Calculated properties

crystal  symmetry  case  theory  direction-averaged hole mass mh (harmonic mean) [mₑ]
Mo1 S1 Se1 Te2 W1  P3m1  -1.6% uniaxial strain along [11-20]  LDA  1.184